Calculated properties

strontium lead nitride (SrPbN2) (space group I-42d) was studied in DFT-PBEsol (remark: doubtful: the cell is unstable against strain in DFT), where its elastic constant C11 equals 192.5 GPa, its elastic constant C12 equals 63.05 GPa, its elastic constant C13 equals 57.49 GPa, its elastic constant C33 equals 58.33 GPa and its elastic constant C44 equals 34.45 GPa. tin carbide (Sn5C3) (space group R3m) was studied in PET-OMAD-S (machine-learned potential), where its elastic constant C11 equals 138.8 GPa, its elastic constant C12 equals 67.06 GPa, its elastic constant C13 equals 21.02 GPa, its elastic constant C33 equals 105.8 GPa and its elastic constant C44 equals -8.65 GPa.